Computed values

At the HSE06 on r2SCAN geometries level, a Ga atom (bonded to 5 O; 3.41 Å from the defect) at interstitial H (charge -1; as a hydroxyl; nearest metals In at 2.5 Å, Ga at 2.6 Å, Ga at 2.6 Å, In at 3.0 Å and Ga at 3.2 Å) in In-Ga-O in the amorphous phase (In:Ga at. ratio 1:5) (remark: such values missed their lab check; a learned potential made the glass; metals trap two of the electrons, and in HSE06 such forms are almost never as stable as charge +1; the sign means little, as η is near 1) shows a ⁷¹Ga quadrupole coupling C_Q (eQV_zz/h) of 16.4 MHz.
According to PBEsol on HSE06 geometries, In_Si-Te_Si in diamond cubic Si (charge 0, spin 1/2, about C3v symmetry, nucleus: Si with 4 Si at 2.35 to 2.36 Å, 3.63 Å from the atom with the most spin, mean of 6 alike) (remark: the cell is far too small for this state; the isotropic part lacks core polarization) has a ²⁹Si isotropic hyperfine coupling constant of -8.82 MHz and an A_dip(²⁹Si) (A∥ = A_iso + 2A_dip) of -0.40 MHz.
At the ωB97X-D3(BJ) level, the transition structure for gas-phase silyl-group transfer between MoO₂I₂ and Si₂Cl₆ to form MoO₂(SiCl₃)I and SiCl₃I (singlet path) shows an abs(ν_imag) of 125 cm-1, a r(Mo–Si) for the extra bond linking the two reactants of 3.12 angstrom, an order of the additional molybdenum-silicon bond between the two reacting species from Mayer analysis of 0.23, a r(Mo–Cl) for the extra bond linking the two reactants of 2.80 angstrom, an order of the additional molybdenum-chlorine bond between the two reacting species from Mayer analysis of 0.31 and a q_Hirshfeld (first reactant fragment) of 0.00 e.
At the PBEsol on rescaled r2SCAN geometries level, S trapped at a vacancy in Ta (space group P42/mnm) (the lowest of the inequivalent Ta sites, vacancies in equilibrium, under 1 bar of S2, if no compound forms) (remark: not checked against measurements; beyond the dilute limit, so only a formal value) shows a log₁₀ solubility of S (S/host atomic ratio) at 100 °C of 15.9, a log₁₀ solubility of S (S/host atomic ratio) at 400 °C of 6.4 and a log₁₀ solubility of S (S/host atomic ratio) at 800 °C of 2.1.
At the r2SCAN level, a Zn atom (bonded to 4 O; 3.24 Å from the defect) at an O vacancy holding one H (charge +1; as H on metal; the missing O was bonded to 2 In and 2 Zn; nearest metals Zn at 2.0 Å, Zn at 2.0 Å, In at 2.2 Å, In at 2.9 Å and Zn at 3.2 Å) in In-Zn-O in the amorphous phase (In:Zn at. ratio 1:5) (remark: not checked against measurements; a learned potential made the glass; without the cell's charged background, about 0.2 eV higher per unit of positive charge; with the core hole its sign may differ) shows an initial-state contribution to the Zn 1s binding energy shift from the average over Zn atoms in the defect-free film of 0.25 eV and a Zn 1s binding energy shift in the initial-state approximation, relative to the same atom without the defect of -0.23 eV.
At the HSE06 level, N_O-V_Al in theta-Al₂O₃ (charge -3, spin 1/2, on the Al site with 4 O at a mean 1.77 Å and the O site with 3 Al at a mean 1.83 Å, about Cs symmetry, nucleus: O with 4 Al at 1.80 to 2.03 Å, 2.46 Å from the atom with the most spin, mean of 2 alike) shows a spin-up minus spin-down p occupation in the atom's PAW sphere of 0.022 electrons.
According to TASK, a Ge vacancy near the interface of SiO2 on relaxed Si0.25Ge0.75(001) (6.1 Å into the Si0.25Ge0.75 from interface 2, at a site bonded to 3 Ge + 1 Si) (remark: one site in one model; one charge is only metastable; a nearby site is lower; a lower state of another sort isn't counted; the same calculation in HSE06 missed its lab check) has an ε(-2/-3) − E_VBM, Si₀.₂₅Ge₀.₇₅ of 0.86 eV.
According to r2SCAN+rVV10, layered hexagonal (held flat) Al0.75Sc0.25N with Mg on 8.33% of the cation sites and Si on 8.33% of the cation sites (stress-free, one quasi-random Al28Sc12Si4Mg4N48 cell) (remark: not checked against measurements) has a relative energy (wurtzite phase = 0) of 122.1 meV per formula unit.
According to RPBE//rev-vdW-DF2, removal of O from RhO(chd)* to leave Rh(chd)* on Rh(100), with O adsorbed on the surface (chd: 1,3-cyclohexadiene) has an E_a from the adsorbed reactant of 0.22 eV.
According to PBEsol on HSE06 geometries, La_Zr-Ti_Hf in Hf1 O4 Zr1 (space group No. 7) (polar orthorhombic phase, Hf and Zr in alternate (001) planes, charge 0, spin 1/2, about C1 symmetry, nucleus: O with 2 Zr at 2.05 to 2.18 Å and 1 Hf at 2.11 Å, 2.62 Å from the atom with the most spin) (remark: a lower, rearranged state exists; the sign means little, as η is near 1) has an oxygen-17 quadrupole coupling constant (QCC) of 0.46 MHz.
According to r2SCAN, a Ga atom (bonded to 4 O; 2.54 Å from the defect) at an O vacancy (charge +2; the missing O was bonded to 2 Ga and 1 Zn; nearest metals Ga at 2.1 Å, Zn at 2.1 Å, Ga at 2.5 Å, Zn at 2.8 Å and Ga at 3.1 Å) in Ga-Zn-O in the amorphous phase (Ga:Zn at. ratio 2:1) (remark: such values missed their lab check; a learned potential made the glass; includes a lasting rearrangement of the glass) has a ⁷¹Ga quadrupole coupling C_Q (eQV_zz/h) of 22.6 MHz and an EFG asymmetry parameter η of 0.76.
At the LAK on r2SCAN geometries level, an In atom (neighbours O at 2.09, 2.09, 2.11, 2.17 and 2.43 Å; nearest metal Zn at 2.83 Å; 4.85 Å from the defect) at an O vacancy holding one H (charge 0; as H on metal; the missing O was bonded to 4 Zn; nearest metals Zn at 1.9 Å, Zn at 2.1 Å, Zn at 2.1 Å, Zn at 2.7 Å and Zn at 3.3 Å) in In-Zn-O in the amorphous phase (In:Zn at. ratio 1:3) (remark: not checked against measurements; a learned potential made the glass; the structure isn't a minimum in HSE06; it may ionize in a larger cell; the isotropic part lacks core polarization; this form is never the stable one in HSE06) shows an isotropic hyperfine parameter a for In-115 of 96.0 MHz, a principal value of A(¹¹⁵In) with the smallest magnitude of 94.0 MHz, a middle eigenvalue of the In-115 hyperfine matrix (ordered by magnitude) of 95.0 MHz and a largest-magnitude eigenvalue of the In-115 hyperfine matrix of 98.0 MHz.
At the DD-PBE0 on r2SCAN geometries level, an excess Al atom in non-crystalline GeSe₂ (mean over cells' lowest sites) (remark: not checked against measurements; a learned potential made the glass; the guest binds to a flaw of the glass in some cells; a charge between them is left out, as it didn't stay on the guest; inside a band) shows a (+3/+1) CTL above the VBM of -0.04 eV.
At the LDA level, tetragonal (P42/nmc) HfO2 with N on 1.56% of the anion sites and H on 1.56% of the anion sites (stress-free, Hf32O62NH cell) (remark: the same calculation in r2SCAN+rVV10 missed its lab check) shows a ΔE vs. Pca2_1 of 65.0 meV per formula unit.
At the harmonic transition-state theory on RPBE//rev-vdW-DF2 level, the reaction SiH3N(CH3)2* → N(CH3)2* + SiH3* on Ru/Si-terminated CsCl-type RuSi(110) precovered with 4.1 N(CH3)2 per nm² (0.97 nm² cell) (remark: the surface itself rearranges; the layer rearranges into a higher form than its reference, and a lower one may exist; a pose with a barely broken bond is lower; an adsorbed state may be short-lived; the saddle has no imaginary mode on a rigid slab; may be too fast, as any rise to the separated fragments isn't counted; further bonds break past the saddle; the reactant is unbound in this method, so this means little) shows a log10 of the forward rate constant in s⁻¹ at 200 °C of -11.5, a log10 of the forward rate constant in s⁻¹ at 300 °C of -7.5 and a log10 of the forward rate constant in s⁻¹ at 400 °C of -4.6.
At the r2SCAN level, an O atom (bonded to 2 Ga and 1 Zn; 3.65 Å from the defect) at an O vacancy (charge +2; the missing O was bonded to 2 Ga and 2 Zn; nearest metals Ga at 2.2 Å, Ga at 2.4 Å, Zn at 2.5 Å, Zn at 2.8 Å and Ga at 3.4 Å) in Ga-Zn-O in the amorphous phase (Ga:Zn at. ratio 5:1) (remark: such values missed their lab check; a learned potential made the glass) shows a C_Q (e²qQ/h) of ¹⁷O of 5.39 MHz and an EFG asymmetry parameter η of 0.73.
At the LAK on r2SCAN geometries level, an In atom (bonded to 5 O; 3.93 Å from the defect) at interstitial H (charge -1; as H on metal; nearest metals Zn at 1.7 Å, In at 1.9 Å, Zn at 2.2 Å, Zn at 3.3 Å and Zn at 3.3 Å) in a-In–Ga–Zn–O with cation ratio In:Ga:Zn = 5:1:6 (remark: such values missed their lab check, which had only other elements; a learned potential made the glass; usually not the lowest form at this charge) shows a ¹¹⁵In nuclear quadrupole coupling constant (C_Q) of 198 MHz.
According to DD-PBE0 on HSE06 geometries, Zn_In-Fᵢ in bixbyite In₂O₃ (charge -1, spin 1/2, on the In site with 6 O at a mean 2.18 Å, about C1 symmetry, nucleus: In with 1 F at 2.15 Å and 6 O at 2.15 to 2.28 Å, 2.2 Å from the atom with the most spin) has a NQCC of ¹¹⁵In of -100 MHz and a net unpaired spin inside the atomic Voronoi polyhedron of -0.004 electrons.
According to HSE06 on r2SCAN geometries, an O atom (bonded to 2 Ga and 2 Zn; 3.84 Å from the defect) at an O vacancy with one H 2.6 Å away (charge -1; as H on metal; the missing O was bonded to 2 In and 2 Zn; the metals nearest to the vacant site are In at 1.6 Å, In at 2.0 Å, Zn at 2.2 Å, Zn at 2.3 Å and Ga at 3.4 Å) in low-density amorphous InGaZnO₄ (5.24 g/cm³) (remark: such values missed their lab check; a learned potential made the glass; metals trap two of the electrons, and in HSE06 such forms are almost never as stable as charge +1) has a C_Q (e²qQ/h) of ¹⁷O of 3.88 MHz.
At the rev-vdW-DF2 level, outward diffusion of F at the Si-terminated C49-TiSi₂(021) surface (axes a < c < b, the most weakly bound atom of an adsorbed layer of 9.8 F atoms/nm² (8 per cell), with the others left on the surface, from its most stable site 2.37 to 4.73 Å deep to that up to 2.37 Å deep) (remark: not checked against measurements; the real surface would probably be partly covered by its own adatoms; a lower minimum on the inner side makes the barrier from there higher; the saddle leads to a state with a displaced host atom; not the effective barrier, as the route passes a lower minimum that would trap the atom) shows an E_TS − E_IS without zero-point energy of 0.22 eV.
At the r2SCAN level, Be diffusion by exchange with a vacancy in Ti (space group No. 194) (on Ti's site, paired with a vacancy of Ti) (remark: this method missed its lab check on differences between solutes) shows a Q with thermal equilibrium vacancies of 3.37 eV and a diffusion activation energy at constant vacancy concentration of 1.03 eV.
At the LAK on r2SCAN geometries level, CdSe:Br (wurtzite, P6₃mc) with Br replacing 2.78% of the Se atoms (4.9×10²⁰ cm⁻³) (periodic array of neutral dopants, at the undoped r2SCAN+rVV10 lattice, no spin-orbit coupling) (remark: the same calculation in HSE06 missed its lab check) shows a Fermi energy measured from the top of the valence band of 2.451 eV, an optical band gap widening of 1.125 eV, a m*_opt (electrons) of 0.341 m_0 and an unscreened plasma frequency of 1.41 eV.
At the r2SCAN+rVV10 level, polar orthorhombic (Pca21) HfO2 with Sr on 6.25% of the cation sites and compensating vacancies on 3.12% of the O sites (clamped to the polar phase's (001) plane at -2% biaxial strain, in its own lowest orientation, one quasi-random Hf30Sr2O62 cell) (remark: not checked against measurements) shows an energy relative to the polar o-phase (Pca2_1) film of -24.0 meV per formula unit.
According to LC-ωPBE-D3(BJ)/SMD//B3LYP-D4, the Ge–Ge bond-breaking reaction between water and Ge(GeH₃)₂(OH)-GeH₃ (a cluster representing germanium) under aqueous conditions with H₃PO₄ as the assisting species (3 further explicit waters, etchant at 1 mol/L, an alternative to the lowest path found, direct path with no adduct) (remark: this method missed its lab check; ωB97M-V's barriers for Ge and SiGe are far above those from measured etch rates) has a Gibbs free energy barrier at 25 °C (largest rise from the reactants or any preceding minimum) of 160.2 kJ mol⁻¹.